DFT-PBEsol gives a neutral V_F center (6-fold site) in MnKRb2F6 (I4/m, No. 87) (30-atom cell) a net spin moment of the cell of 13 μB and a largest spin moment on one atom of 3.744 μB. BEEF-vdW predicts that CoPdNi10 (Imm2) has a density of states within about 0.4 eV of the Fermi level of 1.517 states/eV per atom, a spin polarisation near the Fermi level of -72.02 % and a largest spin moment on one atom of 1.790 μB. DFT-HSE06 gives the (110) surface of TiTa2NbC4 (P4mm) (8.8 Å film) (remark: doubtful: it includes the strain energy of another functional's geometry) a surface energy of 1.65 J/m². DFT-HSE06 predicts that the (110) surface plane of AgLa2P2O (C2/m, No. 12) (8.0 Å film) has a surface energy of 1.03 J/m². DFT-r2SCAN gives Sr4Mg3Zn2 (C2/m) a shortest distance between two atoms of 2.875 Å. HSEsol gives a sheet of Pd2Se3 (Cmcm, No. 63) (1 layer) a calculated band gap of 1.39 eV. PET-OMat-S (machine-learned potential) gives SrAgIn2Sn (I4mm) a volume of 27.9 Å³ per atom. DFT-PBEsol gives the (001) surface plane of ordered W0.6Mo0.4Ge0.4Si1.6 (C2/m, No. 12) (11.4 Å film) a surface energy of 2.47 J/m². DFT-r2SCAN gives the (111) surface plane of Ni6BSn2 (Fm-3m, No. 225) (13.0 Å film) a calculated band gap of 0.00 eV. PBEsol+D3(BJ) predicts that a neutral V_P center (site 7 of 7) in AlGaIn5P7 (R3m, No. 160) (42-atom cell) (remark: doubtful: the moment doesn't fit the electron count, so bands are partly filled on this k-mesh) has a net spin moment of the cell of 0.773 μB and a largest spin moment on one atom of 0.100 μB. DFT-r2SCAN gives a neutral V_Ac center in AuAcAsH (P3m1, No. 156) (32-atom cell) a mean outward shift of the defect site's first shell of neighbours of 0.039 Å and a largest shift of a host atom of 0.094 Å. DFT-PBEsol predicts that As substituting for Ge in BaPdSiGe2 (I4mm) (1 in 10) has a density of states within about 0.4 eV of the Fermi level of 0.344 states/eV per atom. DFT-r2SCAN predicts that a (100) film of YTi2Ir2 (about 8 Å thick (on the ordered crystal's own axes)) has a density of states within about 0.2 eV of the Fermi level of 1.232 states/eV per atom. DFT-HSE06 gives the (001) surface plane of PdIrSr4 (C2/c, No. 15) (6.4 Å film) a work function of 2.44 eV. DFT-PBEsol gives an Au_V center in vanadium monoselenide (VSe) (Cmcm, No. 63) (1 in 16) (remark: doubtful: the moment doesn't fit the electron count, so bands are partly filled on this k-mesh) a net spin moment of the cell of 3.135 μB and a largest spin moment on one atom of 2.140 μB. r2SCAN+rVV10 gives a Pd_Ni center (next to 3 Al, 1 Cu, 3 Ni and 4 Ti) in Al2CuNi3Ti2 (P3m1, No. 156) (1 in 12) a density of states within about 0.4 eV of the Fermi level of 0.525 states/eV per atom. MACE-MPA-0 (machine-learned potential) gives the (101) surface plane of Ni5PdPt4 (P4/mmm, No. 123) (10.6 Å film) (remark: doubtful: the cells may differ in a second way, such as a distortion that only some of them made, so their differences needn't come from the stated change) a surface energy of 2.03 J/m². HISS predicts that the (100) surface plane of Ga2CuPdCa (I-4m2, No. 119) (8.5 Å film) (remark: doubtful: it includes the strain energy of another functional's geometry) has a surface energy of 1.00 J/m². DFT-PBEsol gives an O_S center in CdCu2GeS2Te2 (Fmm2, No. 42) (1 in 8) a substitution energy of -0.47 eV. DFT-PBEsol gives Mg4Ag5Bi (P4/mmm) a density of states within about 0.2 eV of the Fermi level of 0.333 states/eV per atom. DFT-r2SCAN predicts that Ag2H2F5 (Immm, No. 71) has a density of states within about 0.2 eV of the Fermi level of 0.542 states/eV per atom. rev-vdW-DF2 gives a neutral Tl_Sb center (site 2 of 2) in TlAuSb (Pna2_1, No. 33) (24-atom cell, from the pure elements) (remark: doubtful: it includes the strain energy of another functional's geometry) a formation energy of 0.48 eV. vdW-DF-cx predicts that a (010) film of LaCo2Zn5 (about 7 Å thick (on the ordered crystal's own axes), with Cd for the outermost Zn) has a density of states within about 0.2 eV of the Fermi level of 0.622 states/eV per atom. DFT-PBEsol gives a neutral Ru_i center in In3RuY2 (P6_3/mmc, No. 194) (36-atom cell) a density of states within about 0.4 eV of the Fermi level of 0.593 states/eV per atom.